Simulation summary

amorphous SiO2 with a surface OH density of 4.1 nm⁻², reaction O-H* + O-Pd(acac)* → (O)2Pd* + Hacac (later ligand exchange; following O-H* + Pd(acac)2 → O-Pd(acac)* + Hacac; the grafted Pd is bonded to one O and one OH of the surface), 1.45 nm² cell | transition-state theory on r²SCAN+rVV10 (remark: this method missed its lab check on barriers; may be largely strain; one patch of a glass that a learned potential made; the products lie above the transition state) | log₁₀ k from the initial state at 100 °C, with k in s⁻¹: -0.3 | log₁₀ k from the initial state at 200 °C, with k in s⁻¹: 2.5 | log₁₀ k from the initial state at 300 °C, with k in s⁻¹: 4.3 | log₁₀ k from the initial state at 400 °C, with k in s⁻¹: 5.5